{"compound": "Ca4Bi2O", "space_group": "I4/mmm", "method": "r2SCAN+rVV10", "max ν_NQR(²⁰⁹Bi) [MHz]": 9.20}
{"compound": "HP-Bi2O3", "space_group": "P31c", "method": "r2SCAN+rVV10", "max ν_NQR(²⁰⁹Bi) [MHz]": 106.5}